Calculated properties

When SrCoRhP2 (I-4m2) is calculated with r²SCAN, the log moment slope with log volume is 1.51 and the hydrostatic bulk modulus is 83.0 GPa.